DFT results

| crystal | space group | functional | electron effective mass [m_e] |
|---|---|---|---|
| rubidium copper trichloride | C2/c | r2SCAN+rVV10 | 15.00 |